{"formula": "GaAl5N5Sb", "sg": "P3m1, #156", "case": "+1.5% (0001) biaxial strain", "xc": "r2SCAN+rVV10", "volume [Å³ per atom]": 13.4}
{"formula": "rock-salt GaTe", "case": "external pressure of 4 GPa", "xc": "HSE06", "density of states within about 0.2 eV of the Fermi level [states/eV per atom]": 0.354, "mean Fermi velocity [10⁵ m/s]": 12.61}
{"formula": "UNi2Si2", "sg": "I4/mmm, #139", "xc": "PBEsol+SOC", "density of states within about 0.4 eV of the Fermi level [states/eV per atom]": 1.434, "largest spin moment on one atom [μB]": 1.267, "largest orbital moment on one atom, in size [μB]": 1.899}
{"formula": "YAuSi", "sg": "P63/mmc, #194", "case": "in the YCuSi lattice", "xc": "PET-OMat-S (machine-learned potential)", "shear modulus (Hill average) [GPa]": 69.07, "Young's modulus (Hill average) [GPa]": 180.6, "elastic constant C11 [GPa]": 296.5, "elastic constant C12 [GPa]": 149.6, "elastic constant C13 [GPa]": 107.3, "elastic constant C33 [GPa]": 167.7}
{"formula": "Sc5Sb", "sg": "Cmmm, #65", "xc": "r²SCAN", "lattice constant a [Å]": 4.447, "lattice constant b [Å]": 14.13, "lattice constant c [Å]": 4.491, "density [g/cm³]": 4.078, "mean distance to the nearest neighbour [Å]": 3.151, "shortest distance from Sb to its first shell of neighbours [Å]": 3.160}
{"formula": "CoNi2Li", "sg": "P4/mmm, #123", "xc": "PBEsol", "computed band gap [eV]": 0.00}
{"formula": "AuSbTe2", "sg": "Amm2, #38", "xc": "r²SCAN", "computed band gap [eV]": 0.00}
{"formula": "ZrTaTi2V2Ru2", "sg": "P-4m2, #115", "xc": "r2SCAN+D3(BJ)", "volume [Å³ per atom]": 15.7}